Simulation summary

* ReOF2, sheet: hybrid DFT (HSE06) (remark: doubtful: the k-points may have missed a band edge, or a crossing of bands) electron affinity 7.34 eV